Calculated properties

HSE06 on r²SCAN geometries run on a-InGaZnO₄ obtained at a quenching rate of 3 K ps⁻¹, O atom (bonded to 1 In, 2 Ga and 1 Zn; 2.73 Å from the defect) at an O vacancy (charge +2; the missing O was bonded to 2 Ga and 1 Zn; nearest metals Ga at 1.9 Å, Ga at 2.0 Å, Zn at 2.7 Å, Zn at 2.8 Å and Zn at 3.2 Å) (remark: such values missed their lab check; a learned potential made the glass) finished: ¹⁷O quadrupole coupling C_Q (eQV_zz/h) = 2.37 MHz
HSE06 on r²SCAN geometries run on amorphous In-Ga-Zn oxide (In:Ga:Zn = 2:1:1), O atom (bonded to 1 In, 2 Ga and 1 Zn; 3.89 Å from the defect) at interstitial H (charge -1; as a hydroxyl; nearest metals In at 2.6 Å, In at 2.7 Å, Zn at 2.8 Å, Ga at 2.8 Å and Zn at 3.2 Å) (remark: such values missed their lab check; a learned potential made the glass; it may ionize in a larger cell; metals trap two of the electrons, and in HSE06 such forms are almost never as stable as charge +1) finished: ¹⁷O quadrupole coupling C_Q (eQV_zz/h) = -3.28 MHz
LAK on r²SCAN geometries run on a-InGaZnO (In:Ga:Zn = 1:3:2), O atom (bonded to 1 In and 2 Ga; 3.30 Å from the defect) at an O vacancy holding one H (charge +1; as H on metal; the missing O was bonded to 2 Ga and 1 Zn; nearest metals Ga at 1.7 Å, Zn at 1.9 Å, Ga at 2.1 Å, Ga at 2.9 Å and In at 3.5 Å) (remark: such values missed their lab check; a learned potential made the glass) finished: ¹⁷O quadrupole coupling C_Q (eQV_zz/h) = 4.34 MHz
HSE06 on r²SCAN geometries run on a-InGaZnO (In:Ga:Zn = 4:2:3), O atom (bonded to 1 In, 1 Ga and 1 Zn; 3.32 Å from the defect) at an O vacancy holding one H (charge -1; as H on metal; the missing O was bonded to 2 In and 1 Ga; nearest metals Ga at 1.7 Å, In at 2.1 Å, Zn at 2.7 Å, In at 3.4 Å and Zn at 3.5 Å) (remark: such values missed their lab check; a learned potential made the glass; it may ionize in a larger cell; metals trap two of the electrons, and in HSE06 such forms are almost never as stable as charge +1; includes a lasting rearrangement of the glass) finished: ¹⁷O quadrupole coupling C_Q (eQV_zz/h) = 6.68 MHz